Calculated properties

DFT (LDA) run on CaC2-type LuC2 finished: atomic volume = 11.9 Å³ per atom